Simulation summary

[rev-vdW-DF2] Ti6RuAlC4 (P-6m2): density of states within about 0.4 eV of the Fermi level = 0.404 states/eV per atom
[HSE06] Ba1 Ca1 Cu4 Si4 (#65): bulk modulus = 83 GPa
[HISS] B2 Ge1 Mg1 N4 (#121), +1.2% uniaxial strain parallel to [100]: theoretical smallest direct gap = 5.194 eV
[PBEsol+D3(BJ)] Ag1 As1 O3 (#12) (remark: doubtful): hole mass (harmonic mean over directions) = 0.767 m_e
[HSE06] La1 Sc1 Se2 (#123), constrained to the YScSe2 lattice: density of states within about 0.2 eV of the Fermi level = 0.493 states/eV per atom, mean Fermi velocity = 7.414 10⁵ m/s
[SevenNet-l3i5 (machine-learned potential)] Hg1 Pb2 Se6 Sn3 (#8): volume = 28 Å³ per atom
[r2SCAN] Cu1 Ge1 Sn1 (#216) (remark: doubtful): density of states within about 0.2 eV of the Fermi level = 0.486 states/eV per atom, mean Fermi velocity = 10.15 10⁵ m/s
[HSE06] platinum monoboride (#194) (remark: without LO-TO splitting): highest zone-center phonon frequency = 753 cm⁻¹
[HSE12] Cs2 F4 V1 (#139): theoretical band gap = 4.2 eV
[r2SCAN] Co2 Ir3 Ti3 (#189): volume = 14 Å³ per atom
[TPSSh] Au2N2C2SO (Pm), +2% biaxial strain in the (001) plane: theoretical smallest direct gap = 3.087 eV
[QSGW] Ca2AlTaO6 (Fm-3m): theoretical smallest direct gap = 6.715 eV